Relaxed structures from a DFT study of these cases:
- C on O's site with added H near the interface of amorphous HfO2 on amorphous In2O3
- C on O's site near the interface of amorphous HfO2 on amorphous In2O3

They can include metastable forms and reference structures, such as a clean host or a free molecule. Learned potentials proposed many of the starting structures, and made any amorphous part.

A periodic cell (CHHf40In52O157, charge +5), relaxed in r2SCAN:
251
Lattice="11 0 0 0 11 0 0 0 26.2338" pbc="T T T"
O 7.701 3.707 0.003
O 9.487 6.897 0.186
Hf 7.763 8.065 0.225
In 2.024 5.419 0.315
O 5.806 9.397 0.288
O 10.934 4.43 0.371
Hf 5.848 5.261 0.353
O 4.081 6.215 0.405
O 1.047 0.787 0.616
In 9.756 0.143 0.651
O 7.718 0.987 0.762
In 4.149 8.197 0.945
O 2.691 3.515 1.096
O 2.462 9.465 1.159
In 5.86 0.205 1.512
O 8.548 9.467 1.513
In 0.703 2.783 1.634
O 6.792 6.889 1.55
O 3.859 1.121 1.667
In 0.539 8.437 1.722
In 10.139 5.597 1.94
O 1.66 6.684 2.005
O 9.902 1.713 2.104
In 7.977 2.775 2.118
O 5.566 4.512 2.211
In 2.179 0.141 2.501
O 6.142 1.914 2.737
In 4.22 2.957 2.785
O 8.486 4.694 2.821
O 10.133 7.429 2.969
O 4.433 7.61 3.01
O 0.479 4.408 3.06
O 0.486 9.992 3.196
In 6.818 5.872 3.317
In 8.014 9.164 3.444
O 1.414 1.848 3.501
O 6.057 10.149 3.46
In 2.854 6.369 3.607
In 10.23 1.154 4.148
O 8.284 2.182 4.211
O 3.333 4.47 4.287
O 7.828 7.413 4.449
O 3.06 10.429 4.489
In 4.604 8.963 4.586
In 6.558 1.006 4.682
O 4.488 2.115 4.8
In 1.317 3.639 4.816
O 8.505 10.641 4.801
In 10.204 6.777 4.898
O 6.458 5.117 5.212
O 2.615 7.726 5.248
In 1.229 9.494 5.158
O 10.493 2.857 5.527
In 8.454 3.61 5.701
O 0.091 0.201 5.823
In 4.908 3.922 5.796
O 0.814 5.607 5.774
O 10.656 8.438 6.033
In 3.423 0.878 6.084
O 9.01 5.605 6.114
O 5.372 7.994 6.239
O 6.658 2.654 6.338
O 5.592 0.01 6.424
In 7.13 6.767 6.367
O 2.045 2.511 6.601
In 9.348 9.978 6.593
In 2.458 6.45 6.97
In 10.992 1.799 7.357
O 4.12 5.038 7.389
O 7.906 8.557 7.383
O 1.618 9.848 7.503
In 10.498 5.114 7.572
C 2.681 10.516 7.723
O 9.356 3.347 7.763
In 5.921 9.359 7.765
In 6.37 1.498 7.994
O 9.534 0.424 8.079
O 4.26 1.83 8.174
O 1.468 4.854 8.241
O 7.332 5.77 8.41
In 2.826 3.353 8.508
H 3.95 1.004 8.624
O 10.349 6.946 8.597
O 2.088 7.428 8.746
O 3.191 10.617 8.88
In 0.499 8.761 9.019
O 5.434 7.852 9.132
O 6.765 10.817 9.127
In 5.382 5.593 9.193
In 8.396 7.492 9.162
O 1.199 2.058 9.341
O 6.457 3.091 9.329
In 8.377 3.884 9.569
O 9.589 9.197 9.845
In 8.681 0.118 10.021
O 10.294 4.672 10.044
In 1.087 5.986 9.973
O 3.984 4.24 10.097
In 2.043 0.611 10.673
O 9.218 2.046 10.672
O 1.141 9.83 10.746
In 0.137 3.019 11.046
In 5.337 2.77 11.096
O 7.665 7.633 11.112
In 5.192 8.107 11.143
O 3.672 1.531 11.432
O 5.527 6.044 11.365
O 3.188 7.354 11.354
O 7.536 4.336 11.473
O 0.221 7.193 11.45
O 1.585 4.74 11.635
In 9.459 8.402 11.918
O 6.626 1.412 12.031
In 3.598 5.405 12.018
O 8.606 10.394 12.129
In 1.721 8.486 12.233
O 1.026 1.588 12.433
In 8.226 2.723 12.53
In 7.362 6.08 12.573
O 10.18 3.68 12.915
In 10.927 5.589 12.911
O 4.547 3.697 12.983
O 5.633 8.915 12.987
In 6.703 10.664 13.108
In 2.893 2.393 13.248
O 9.234 6.812 13.36
O 10.974 9.027 13.387
O 3.06 9.139 13.629
In 9.945 10.791 13.749
O 9.142 1.642 14.065
O 3.862 6.071 14.104
O 1.567 3.836 14.239
O 7.099 3.47 14.28
O 6.483 6.122 14.462
O 3.615 1.04 14.643
Hf 0.007 2.651 14.64
O 0.685 6.413 14.675
Hf 5.351 4.365 14.843
Hf 4.449 8.113 14.758
O 8.75 9.289 14.75
In 2.178 10.502 14.913
O 0.412 0.584 15.043
O 6.797 0.406 15.086
Hf 10.388 8.001 15.256
Hf 2.343 5.497 15.491
Hf 7.859 2.237 15.725
O 9.619 3.642 15.704
O 6.17 8.495 15.706
O 1.16 8.834 15.711
O 3.554 3.87 15.866
O 3.816 9.752 16.122
O 9.146 6.517 16.241
Hf 4.864 0.652 16.262
O 3.301 7.184 16.277
O 5.843 2.595 16.362
Hf 7.101 6.87 16.398
Hf 8.001 10.049 16.506
O 9.086 0.804 16.566
O 0.832 2.41 16.606
O 5.692 5.369 16.669
O 10 9.365 16.95
Hf 9.318 4.757 17.346
O 1.68 5.046 17.333
Hf 2.246 8.53 17.391
Hf 0.014 0.764 17.461
O 6.226 10.746 17.478
O 7.999 3.229 17.565
O 3.593 1.199 17.66
Hf 2.499 3.117 17.665
O 7.724 8.366 17.706
O 1.485 10.426 17.839
Hf 6.187 4.004 18.029
O 0.618 7.466 18.06
O 7.58 5.648 18.227
O 4.324 3.505 18.533
O 10.565 4.455 18.797
O 8.453 10.341 18.84
Hf 9.935 8.617 18.865
O 1.427 1.667 18.968
O 10.003 1.569 19.054
Hf 6.528 9.679 19.144
O 3.113 9.061 19.197
Hf 1.173 5.821 19.334
Hf 2.873 0.151 19.398
O 5.782 7.855 19.354
O 3.096 6.294 19.506
O 2.077 3.89 19.626
O 8.992 7.207 19.882
O 4.929 10.732 19.906
Hf 0.18 2.923 20.15
O 6.096 4.438 20.089
Hf 7.09 6.395 20.206
O 10.508 9.928 20.252
Hf 8.898 0.577 20.458
Hf 4.065 3.657 20.52
Hf 3.981 7.667 20.483
O 7.187 1.791 20.626
O 0.448 7.432 20.57
O 3.636 1.696 20.799
O 7.157 10.233 21.08
O 0.252 4.898 21.18
O 8.4 5.104 21.229
O 1.907 10.742 21.228
O 9.553 2.455 21.395
O 5.426 6.63 21.448
Hf 5.604 0.771 21.538
Hf 0.828 9.076 21.718
Hf 9.863 6.503 21.787
Hf 7.437 3.486 21.857
O 1.071 2.43 21.984
O 3.17 4.691 21.966
O 7.756 7.563 21.989
O 2.744 8.075 22.024
O 5.356 2.84 22.163
O 9.319 0.081 22.401
O 10.003 8.473 22.609
O 4.25 10.908 22.745
Hf 2.487 1.068 22.808
Hf 8.054 9.501 22.89
Hf 1.311 4.404 22.965
O 6.435 4.795 23.186
O 0.692 6.454 23.171
Hf 10.228 1.731 23.313
Hf 6.372 6.829 23.346
O 6.779 0.359 23.554
O 8.247 2.885 23.609
Hf 4.431 4.362 23.61
O 6.149 8.865 23.627
O 2.994 2.787 23.819
O 9.262 6.183 23.804
O 4.452 6.446 23.821
O 1.134 8.997 23.829
O 0.837 0.561 23.87
O 10.815 3.585 24.013
Hf 2.582 7.3 23.968
O 2.494 5.171 24.48
Hf 5.048 10.323 24.545
Hf 10.471 7.744 24.653
O 8.617 8.891 24.771
O 3.171 0.411 24.888
O 3.489 8.875 25.023
O 9.329 1.106 25.051
Hf 7.387 1.764 25.115
In 9.304 4.581 25.127
O 6.805 6.577 25.327
O 4.995 3.775 25.479
Hf 1.686 10.185 25.456
O 5.501 1.043 25.671
O 1.252 7.237 25.654
In 3.593 2.171 25.931
O 10.849 9.423 26.201

A periodic cell (CHHf40In52O157, charge +5), relaxed in r2SCAN:
251
Lattice="11 0 0 0 11 0 0 0 26.2338" pbc="T T T"
O 7.713 3.701 0.023
O 9.492 6.893 0.191
Hf 7.757 8.06 0.246
In 2.032 5.426 0.322
O 5.804 9.368 0.305
O 10.924 4.437 0.374
Hf 5.868 5.257 0.368
O 4.113 6.22 0.368
In 9.758 0.117 0.642
O 1.075 0.796 0.591
O 7.734 0.936 0.736
In 4.13 8.179 0.983
O 2.697 3.528 1.091
O 2.472 9.476 1.156
In 5.86 0.195 1.504
O 3.867 1.134 1.646
In 0.717 2.795 1.619
O 6.877 6.822 1.577
O 8.555 9.43 1.557
In 0.561 8.417 1.735
In 10.085 5.574 1.944
O 1.826 6.755 1.977
O 9.934 1.704 2.057
In 8.009 2.735 2.104
O 5.503 4.553 2.237
In 2.193 0.154 2.479
O 6.162 1.92 2.682
In 4.239 2.95 2.803
O 8.485 4.644 2.891
O 0.527 4.458 3.035
O 10.213 7.374 3.001
O 4.542 7.578 3.038
O 0.464 10.022 3.168
In 6.79 5.816 3.37
O 6.047 10.135 3.448
O 1.41 1.849 3.486
In 7.964 9.099 3.471
In 2.967 6.295 3.578
In 10.249 1.099 4.103
O 8.312 2.08 4.148
O 3.332 4.426 4.385
O 3.069 10.455 4.404
O 7.879 7.324 4.478
In 4.59 8.975 4.615
In 6.556 0.967 4.661
O 4.535 2.071 4.722
In 1.289 3.62 4.803
In 10.22 6.711 4.935
O 8.409 10.551 4.876
In 1.256 9.473 5.103
O 2.625 7.694 5.171
O 6.516 4.959 5.273
O 10.461 2.808 5.455
In 8.468 3.551 5.653
O 0.032 0.127 5.806
O 0.805 5.535 5.84
In 3.395 0.919 6.037
In 4.952 3.752 5.97
O 10.719 8.4 6.017
O 9.049 5.559 6.223
O 5.425 7.923 6.2
O 6.791 2.44 6.323
In 7.142 6.669 6.396
O 5.413 10.881 6.41
O 1.873 2.411 6.612
In 9.345 9.878 6.582
In 2.508 6.392 6.856
O 2.455 10.134 6.935
In 10.947 1.727 7.322
O 4.187 5.184 7.358
O 7.928 8.458 7.449
O 4.268 2.264 7.529
In 10.537 5.072 7.68
In 5.92 9.274 7.744
O 9.392 3.236 7.751
In 6.107 1.407 7.977
C 2.156 10.234 8.178
O 9.893 0.09 8.254
O 1.55 4.976 8.339
In 2.78 3.312 8.516
O 7.296 5.763 8.476
O 10.567 7.114 8.61
O 2.246 7.593 8.591
O 2.979 10.805 8.94
H 3.123 7.842 8.952
In 0.341 9.22 9.01
O 6.793 10.77 9.043
O 5.074 7.904 9.111
In 5.302 5.627 9.179
In 8.54 7.392 9.203
O 6.39 2.973 9.295
O 1.174 2.144 9.415
In 8.284 3.801 9.496
O 10.147 4.769 9.914
In 1.101 6.221 9.98
O 9.489 9.156 10.006
In 8.627 0.101 10.062
O 3.958 4.22 10.095
O 9.198 2.046 10.646
In 2.023 0.7 10.757
O 1.043 9.945 10.924
In 0.097 3.139 11.001
In 5.346 2.832 11.13
O 7.558 7.585 11.062
In 5.138 8.128 11.145
O 3.016 7.348 11.228
O 7.354 4.251 11.419
O 5.408 6.074 11.353
O 3.686 1.571 11.502
O 0.129 7.214 11.526
O 1.482 4.812 11.572
O 6.609 1.412 12.024
In 3.497 5.41 11.998
In 9.318 8.369 12.018
O 8.527 10.382 12.201
In 1.632 8.504 12.289
O 1.002 1.727 12.505
In 8.211 2.72 12.509
In 7.25 6.014 12.529
O 10.12 3.714 12.865
O 4.525 3.76 13
In 10.869 5.619 12.958
O 5.59 8.927 12.975
In 6.618 10.698 13.131
In 2.899 2.438 13.295
O 9.086 6.716 13.325
O 10.889 8.981 13.473
O 3.041 9.117 13.628
In 9.884 10.769 13.8
O 9.136 1.655 14.049
O 3.742 6.129 14.048
O 1.526 3.913 14.22
O 7.099 3.518 14.269
O 6.346 6.183 14.428
O 3.632 1.052 14.649
Hf 0.016 2.641 14.586
O 0.628 6.443 14.718
Hf 4.445 8.082 14.751
O 8.734 9.251 14.834
Hf 5.336 4.376 14.855
In 2.195 10.519 14.906
O 0.407 0.57 15.018
O 6.798 0.424 15.102
Hf 10.414 8.049 15.368
Hf 2.305 5.523 15.487
Hf 7.865 2.266 15.71
O 9.632 3.647 15.68
O 6.147 8.513 15.713
O 1.194 8.869 15.743
O 3.53 3.893 15.844
O 3.813 9.766 16.133
O 9.139 6.53 16.246
Hf 4.868 0.658 16.281
O 5.84 2.622 16.348
O 3.315 7.181 16.289
Hf 7.103 6.904 16.39
O 9.09 0.833 16.556
O 0.857 2.396 16.56
Hf 8 10.083 16.552
O 5.706 5.387 16.666
O 10.032 9.44 17.009
Hf 9.324 4.763 17.327
O 1.66 5.053 17.334
Hf 2.29 8.547 17.412
Hf 0.023 0.767 17.457
O 6.223 10.765 17.502
O 8.002 3.241 17.55
O 3.601 1.221 17.671
Hf 2.492 3.132 17.663
O 7.721 8.379 17.704
O 1.495 10.433 17.878
Hf 6.194 4.022 18.029
O 0.618 7.483 18.033
O 7.586 5.66 18.227
O 4.321 3.54 18.523
O 10.558 4.462 18.791
Hf 9.976 8.636 18.912
O 8.448 10.353 18.854
O 1.43 1.695 18.954
O 10.012 1.572 19.052
O 3.149 9.086 19.21
Hf 6.526 9.69 19.169
Hf 1.166 5.835 19.324
Hf 2.881 0.173 19.411
O 5.785 7.866 19.362
O 3.081 6.336 19.481
O 2.079 3.913 19.624
O 8.988 7.233 19.889
O 4.941 10.761 19.917
Hf 0.181 2.939 20.147
O 6.103 4.443 20.088
Hf 7.096 6.404 20.206
O 10.509 9.961 20.288
Hf 8.904 0.591 20.467
Hf 4.071 3.667 20.517
O 0.435 7.475 20.546
Hf 3.984 7.672 20.495
O 7.194 1.804 20.634
O 3.635 1.714 20.807
O 7.162 10.242 21.095
O 0.256 4.923 21.17
O 8.407 5.117 21.23
O 1.913 10.754 21.231
O 9.56 2.469 21.395
O 5.432 6.632 21.446
Hf 5.619 0.783 21.557
Hf 0.836 9.095 21.742
Hf 9.862 6.521 21.794
Hf 7.444 3.5 21.864
O 1.08 2.448 21.977
O 3.181 4.705 21.96
O 7.759 7.571 21.998
O 2.74 8.086 22.026
O 5.363 2.852 22.168
O 9.316 0.099 22.412
O 10.003 8.486 22.621
O 4.256 10.911 22.747
Hf 2.499 1.083 22.81
Hf 8.061 9.511 22.905
Hf 1.318 4.421 22.958
O 6.441 4.807 23.189
O 0.696 6.471 23.159
Hf 10.24 1.743 23.314
Hf 6.372 6.838 23.352
O 6.787 0.368 23.552
O 8.255 2.901 23.618
Hf 4.436 4.373 23.616
O 6.154 8.874 23.63
O 3.001 2.802 23.818
O 9.267 6.188 23.807
O 4.45 6.459 23.805
O 1.133 9.002 23.843
O 0.844 0.566 23.856
O 10.826 3.599 24.007
Hf 2.583 7.309 23.978
O 2.497 5.181 24.479
Hf 5.042 10.317 24.552
Hf 10.469 7.749 24.668
O 8.619 8.899 24.792
O 3.177 0.424 24.878
O 9.347 1.117 25.048
O 3.488 8.885 25.025
Hf 7.396 1.755 25.114
In 9.307 4.58 25.123
O 6.799 6.584 25.335
O 5.017 3.773 25.477
Hf 1.694 10.202 25.464
O 5.51 1.032 25.668
O 1.247 7.229 25.657
In 3.607 2.178 25.935
O 10.861 9.414 26.216

A periodic cell (CHHf40In52O157, charge +5), relaxed in r2SCAN:
251
Lattice="11 0 0 0 11 0 0 0 26.2338" pbc="T T T"
O 7.83 3.75 0.026
O 10.927 9.527 0.016
O 9.603 7.149 0.239
Hf 7.771 8.136 0.203
Hf 5.853 5.36 0.327
In 1.935 5.648 0.428
O 5.892 9.42 0.363
O 0.063 4.59 0.478
O 4.089 6.288 0.485
In 9.874 0.265 0.616
O 1.127 0.864 0.601
O 7.792 0.921 0.748
O 2.802 3.661 1.024
O 2.773 9.685 1.13
In 4.208 8.218 1.151
In 5.803 0.315 1.427
In 0.845 2.917 1.45
O 3.868 1.256 1.643
O 6.81 6.991 1.608
O 8.761 9.359 1.66
In 10.837 8.284 1.81
O 10.006 1.983 1.943
In 8.03 2.849 2.047
O 1.636 7.182 1.985
O 5.723 4.534 2.148
In 2.198 0.166 2.453
O 6.228 1.978 2.668
In 4.301 3.066 2.685
O 1.12 4.713 2.996
O 0.332 10.16 3.097
O 8.373 4.63 3.245
O 4.392 7.442 3.204
In 7.597 9.204 3.308
O 1.493 1.931 3.379
In 6.569 5.955 3.426
O 5.735 10.209 3.399
In 2.527 6.343 3.645
In 10.292 5.356 3.657
O 10.189 7.483 3.743
In 10.431 1.376 3.954
O 8.41 1.908 4.124
O 3.59 4.481 4.232
O 7.188 7.617 4.492
In 6.551 0.95 4.568
O 4.555 2.042 4.63
O 2.838 10.478 4.643
In 4.385 8.924 4.689
In 1.667 3.574 4.754
O 10.547 3.377 4.906
In 0.906 9.408 4.955
O 8.056 10.331 5.017
O 2.384 7.894 5.186
In 8.399 3.656 5.37
O 6.5 5.087 5.397
In 8.998 7.577 5.561
O 1.338 5.52 5.663
O 9.322 5.56 5.748
O 10.91 0.42 5.761
In 4.955 3.741 5.829
In 3.474 0.952 5.978
O 6.825 2.506 6.177
O 1.965 2.38 6.546
O 4.755 7.997 6.546
O 10.527 8.792 6.475
O 5.353 10.863 6.461
In 9.203 10.503 6.687
In 2.768 6.569 6.881
In 6.112 6.383 7.045
In 10.796 5.018 7.093
O 7.737 7.944 7.211
O 4.304 5.168 7.261
In 0.222 1.728 7.51
O 4.355 2.256 7.515
O 9.657 3.16 7.507
C 2.262 9.968 7.737
In 6.249 1.39 7.779
In 6.012 9.297 7.844
O 1.616 4.916 8.21
O 7.688 10.868 8.174
O 3.106 10.505 8.272
O 10.336 6.693 8.426
O 10.475 10.968 8.417
In 2.963 3.392 8.547
O 7.349 5.127 8.565
O 2.024 7.632 8.609
In 0.152 8.778 8.614
O 5.96 7.474 8.966
In 8.272 7.081 9.113
O 1.364 2.081 9.395
In 8.586 3.509 9.356
H 2.638 7.665 9.447
O 6.543 2.386 9.583
O 9.4 8.87 9.719
O 5.47 10.075 9.829
In 0.819 5.868 9.86
O 10.28 4.463 10.008
In 8.939 10.918 9.969
In 5.917 4.574 10.054
O 3.95 4.14 10.171
O 1.153 9.684 10.452
O 9.298 1.875 10.627
In 1.886 0.517 10.729
In 5.475 0.91 10.809
O 3.245 7.418 10.861
In 5.361 8.081 10.883
In 0.194 2.994 11.127
O 7.759 7.362 11.129
O 7.621 4.247 11.332
O 3.595 1.342 11.424
O 5.534 6.031 11.534
O 0.292 7.075 11.451
O 1.551 4.713 11.565
In 9.53 8.232 11.839
In 3.554 5.427 11.909
In 1.828 8.418 12.048
O 8.818 10.244 12.015
O 6.741 0.988 12.356
O 1.018 1.49 12.458
In 8.142 2.58 12.466
In 7.383 5.957 12.672
O 5.669 8.759 12.85
O 10.14 3.637 12.893
In 0.006 5.512 12.998
O 4.455 3.854 13.143
In 2.987 2.428 13.21
O 0.065 8.947 13.294
O 9.274 6.755 13.394
O 3.093 9.289 13.395
In 7.056 10.173 13.408
In 10.146 10.789 13.602
O 3.388 6.446 13.791
O 9.2 1.575 14.016
O 7.202 3.423 14.226
O 1.557 3.849 14.159
O 6.266 6.053 14.435
Hf 4.431 8.137 14.541
O 3.65 1.083 14.629
Hf 0.029 2.64 14.63
O 8.779 9.411 14.651
In 2.217 10.514 14.808
Hf 5.424 4.191 14.889
O 0.564 6.301 14.851
O 0.468 0.587 15.044
O 6.891 0.371 15.168
Hf 10.384 7.972 15.207
O 6.233 8.512 15.428
Hf 2.379 5.545 15.454
O 1.189 8.835 15.647
Hf 7.942 2.18 15.709
O 9.657 3.618 15.693
O 3.564 3.916 15.848
O 3.844 9.748 16.001
Hf 4.912 0.628 16.236
O 9.006 6.501 16.158
O 3.423 7.175 16.215
O 5.897 2.574 16.311
Hf 7.01 6.892 16.375
O 9.193 0.782 16.597
O 0.922 2.466 16.563
Hf 8.054 10.047 16.553
O 5.734 5.298 16.698
O 9.906 9.075 16.92
Hf 9.322 4.792 17.312
O 1.778 5.093 17.337
Hf 2.344 8.559 17.306
Hf 0.114 0.871 17.479
O 8.048 3.222 17.535
O 6.272 10.803 17.512
O 3.619 1.167 17.619
O 7.448 8.394 17.635
Hf 2.57 3.175 17.655
O 1.414 10.387 17.88
O 0.768 7.484 18.043
Hf 6.266 3.994 18.081
O 7.622 5.65 18.262
O 4.395 3.467 18.536
O 10.611 4.519 18.745
O 8.55 10.28 18.814
O 1.488 1.717 18.949
Hf 10.164 8.652 18.947
O 10.056 1.628 19.046
O 3.194 9.081 19.124
Hf 6.578 9.7 19.154
Hf 1.245 5.861 19.319
Hf 2.928 0.177 19.397
O 5.816 7.899 19.43
O 2.127 3.931 19.615
O 3.176 6.287 19.555
O 9.033 7.324 19.842
O 4.961 10.75 19.922
Hf 0.222 2.998 20.146
O 6.126 4.501 20.104
Hf 7.149 6.456 20.214
O 10.581 10.041 20.316
Hf 8.95 0.617 20.445
Hf 4.098 3.712 20.525
O 0.472 7.549 20.525
Hf 4.03 7.707 20.493
O 7.221 1.845 20.587
O 3.687 1.74 20.772
O 7.218 10.296 21.065
O 0.296 4.982 21.151
O 1.986 10.791 21.225
O 8.456 5.186 21.252
O 9.59 2.531 21.356
Hf 5.638 0.831 21.524
O 5.476 6.674 21.488
Hf 7.476 3.539 21.839
Hf 9.913 6.586 21.825
Hf 0.899 9.157 21.76
O 1.109 2.525 21.986
O 3.207 4.747 21.981
O 7.826 7.623 21.996
O 2.799 8.138 22.021
O 5.388 2.894 22.149
O 9.331 0.182 22.398
O 10.049 8.572 22.625
O 4.299 10.972 22.749
Hf 2.501 1.122 22.831
Hf 8.086 9.597 22.904
Hf 1.339 4.499 22.992
O 0.743 6.549 23.115
O 6.485 4.835 23.188
Hf 10.258 1.847 23.298
Hf 6.453 6.86 23.344
O 8.23 2.84 23.538
O 6.827 0.375 23.561
Hf 4.472 4.424 23.614
O 6.201 8.889 23.653
O 0.845 0.651 23.835
O 3.036 2.852 23.828
O 1.213 9.099 23.829
O 9.341 6.302 23.88
O 4.543 6.481 23.897
O 10.797 3.716 24.018
Hf 2.655 7.353 23.971
O 2.514 5.255 24.508
Hf 5.071 10.353 24.529
Hf 10.525 7.909 24.659
O 8.655 9.047 24.802
O 3.186 0.458 24.871
O 9.397 1.213 25.048
O 3.583 8.912 24.998
Hf 7.455 1.81 25.097
O 6.938 6.607 25.349
In 9.487 4.815 25.374
O 5.085 3.837 25.474
O 5.536 1.102 25.643
O 1.325 7.382 25.584
Hf 1.812 10.15 25.554
In 3.62 2.249 25.884

A periodic cell (CHHf40In52O157, charge +5), relaxed in r2SCAN:
251
Lattice="11 0 0 0 11 0 0 0 26.2338" pbc="T T T"
O 10.916 9.55 0.007
O 7.834 3.788 0.051
O 9.613 7.157 0.22
Hf 7.767 8.148 0.204
Hf 5.884 5.36 0.346
In 1.943 5.661 0.382
O 5.912 9.428 0.36
O 0.089 4.603 0.471
O 4.111 6.282 0.486
In 9.873 0.291 0.617
O 1.129 0.885 0.6
O 7.79 0.953 0.766
O 2.821 3.682 1.024
In 4.185 8.246 1.069
O 2.765 9.725 1.117
In 5.813 0.328 1.436
In 0.862 2.939 1.45
O 3.88 1.268 1.643
O 6.88 6.95 1.606
O 8.764 9.352 1.673
In 10.837 8.285 1.795
O 10.011 2.011 1.926
O 1.658 7.218 1.911
In 8.039 2.868 2.092
O 5.741 4.526 2.167
In 2.215 0.179 2.477
O 6.224 1.989 2.709
In 4.304 3.053 2.718
O 1.185 4.766 3.01
O 4.436 7.488 3.121
O 0.318 10.19 3.082
O 8.45 4.644 3.29
In 7.587 9.201 3.315
O 1.517 1.965 3.358
In 6.667 5.913 3.431
O 5.735 10.212 3.386
In 2.639 6.333 3.49
In 10.377 5.372 3.793
O 10.289 7.517 3.799
In 10.451 1.389 3.92
O 8.416 1.885 4.146
O 3.628 4.492 4.252
O 7.247 7.591 4.49
In 6.524 0.943 4.587
In 4.37 8.927 4.641
O 2.815 10.456 4.623
O 4.489 1.971 4.691
O 10.562 3.378 4.823
In 1.689 3.589 4.765
In 0.903 9.332 4.895
O 2.397 7.81 5.06
O 7.976 10.309 5.054
In 8.466 3.635 5.427
O 6.547 5.042 5.403
In 9.032 7.583 5.582
O 10.915 0.493 5.751
In 4.995 3.676 5.82
O 1.263 5.455 5.759
O 9.376 5.572 5.878
In 3.41 0.861 6.116
O 6.84 2.472 6.195
O 10.49 8.887 6.441
O 4.768 7.92 6.471
O 5.334 10.813 6.49
O 1.996 2.488 6.58
In 9.197 10.625 6.635
In 2.845 6.523 6.734
In 6.158 6.347 7.037
O 4.359 5.106 7.243
O 7.755 7.909 7.231
In 10.834 5.085 7.314
O 9.646 3.155 7.443
In 0.264 1.757 7.485
O 4.345 2.215 7.575
O 2.363 10.466 7.643
In 6.226 1.371 7.797
In 6.075 9.277 7.798
O 2.124 8.296 8.009
C 2.807 9.378 8.071
O 7.677 10.87 8.165
O 1.843 5.268 8.28
O 10.42 0.067 8.425
In 3.003 3.511 8.499
O 10.49 6.869 8.533
O 7.395 5.173 8.577
In 0.074 8.96 8.573
H 3.769 9.348 8.59
O 5.931 7.494 8.957
In 8.316 7.127 9.137
In 8.628 3.543 9.317
O 1.384 2.194 9.351
O 6.584 2.402 9.583
O 10.468 4.485 9.692
O 9.355 8.961 9.745
O 5.388 10.092 9.779
In 1.006 6.015 9.976
In 8.88 10.998 9.975
In 5.948 4.58 10.057
O 3.989 4.103 10.2
O 1.221 9.691 10.355
In 1.867 0.574 10.598
O 9.316 1.951 10.615
In 5.445 0.931 10.779
O 3.122 7.279 10.91
In 5.272 8.067 10.859
In 0.209 3.076 11.075
O 7.786 7.373 11.13
O 7.699 4.308 11.292
O 3.571 1.286 11.423
O 5.55 6.041 11.533
O 0.244 7.109 11.513
O 1.549 4.732 11.609
In 3.583 5.396 11.947
In 9.51 8.299 11.859
In 1.806 8.473 12.013
O 8.797 10.309 12.019
O 6.738 1.014 12.308
O 1.007 1.524 12.368
In 8.127 2.619 12.438
In 7.407 5.992 12.673
O 10.135 3.693 12.835
O 5.652 8.77 12.814
In 10.997 5.554 13.046
O 4.454 3.8 13.128
In 2.947 2.413 13.171
O 0.073 9.034 13.273
O 9.277 6.826 13.433
O 3.081 9.235 13.412
In 7.025 10.203 13.391
In 10.134 10.858 13.59
O 3.551 6.346 13.886
O 9.187 1.642 13.998
O 7.173 3.461 14.191
O 1.542 3.884 14.167
O 6.337 6.074 14.445
O 3.632 1.094 14.605
Hf 0.012 2.691 14.63
Hf 4.437 8.142 14.557
O 8.776 9.465 14.639
O 0.604 6.382 14.846
In 2.211 10.527 14.778
Hf 5.393 4.243 14.869
O 0.483 0.65 15.001
O 6.874 0.416 15.144
Hf 10.373 8.029 15.206
O 6.237 8.55 15.405
Hf 2.386 5.572 15.481
Hf 7.917 2.235 15.683
O 9.636 3.688 15.666
O 1.165 8.904 15.653
O 3.55 3.93 15.858
O 3.837 9.786 16
Hf 4.89 0.666 16.223
O 9.029 6.552 16.176
O 3.39 7.228 16.23
O 5.877 2.628 16.282
Hf 7.023 6.927 16.369
Hf 8.043 10.101 16.538
O 9.182 0.84 16.57
O 0.884 2.511 16.57
O 5.703 5.362 16.689
O 9.894 9.135 16.914
Hf 9.314 4.832 17.314
Hf 2.321 8.614 17.31
O 1.77 5.122 17.351
Hf 0.088 0.911 17.484
O 8.025 3.269 17.512
O 6.262 10.855 17.496
O 3.598 1.202 17.609
O 7.438 8.447 17.616
Hf 2.554 3.199 17.66
O 1.387 10.429 17.898
O 0.754 7.523 18.036
Hf 6.242 4.046 18.06
O 7.61 5.696 18.243
O 4.384 3.497 18.532
O 10.6 4.555 18.747
O 8.541 10.332 18.802
O 1.474 1.756 18.95
Hf 10.153 8.695 18.94
O 10.039 1.673 19.046
O 3.184 9.126 19.122
Hf 6.571 9.747 19.142
Hf 1.237 5.899 19.318
Hf 2.916 0.219 19.4
O 5.813 7.944 19.419
O 2.119 3.966 19.62
O 3.167 6.328 19.552
O 9.016 7.369 19.83
O 4.956 10.794 19.912
Hf 0.212 3.038 20.15
O 6.118 4.542 20.087
Hf 7.139 6.495 20.209
O 10.565 10.08 20.315
Hf 8.941 0.653 20.449
Hf 4.094 3.749 20.523
O 0.458 7.587 20.516
Hf 4.027 7.75 20.481
O 7.216 1.882 20.588
O 3.678 1.777 20.771
O 0.287 5.017 21.147
O 7.213 10.33 21.059
O 8.451 5.221 21.236
O 1.971 10.834 21.223
O 9.582 2.567 21.361
Hf 5.631 0.869 21.52
O 5.47 6.717 21.476
Hf 7.473 3.576 21.838
Hf 9.902 6.623 21.82
Hf 0.89 9.195 21.753
O 1.101 2.563 21.988
O 3.202 4.78 21.979
O 7.822 7.652 21.995
O 2.794 8.184 22.005
O 5.383 2.932 22.14
O 9.323 0.219 22.403
O 10.042 8.61 22.62
O 4.292 0.004 22.742
Hf 2.493 1.159 22.834
Hf 8.079 9.632 22.905
Hf 1.329 4.535 22.983
O 0.744 6.59 23.095
O 6.477 4.876 23.17
Hf 10.247 1.887 23.307
Hf 6.441 6.897 23.341
O 8.215 2.876 23.543
O 6.818 0.412 23.561
Hf 4.468 4.457 23.614
O 6.191 8.927 23.637
O 0.838 0.699 23.847
O 3.04 2.882 23.829
O 1.215 9.147 23.818
O 9.346 6.331 23.872
O 4.53 6.519 23.879
Hf 2.648 7.395 23.949
O 10.788 3.759 24.016
O 2.514 5.288 24.493
Hf 5.072 10.392 24.518
Hf 10.524 7.944 24.646
O 8.644 9.067 24.799
O 3.188 0.489 24.865
O 3.586 8.936 25.006
O 9.384 1.246 25.054
Hf 7.449 1.855 25.113
O 6.92 6.634 25.342
In 9.496 4.866 25.398
O 5.113 3.85 25.459
O 1.321 7.407 25.553
Hf 1.799 10.198 25.556
O 5.541 1.118 25.654
In 3.636 2.274 25.887
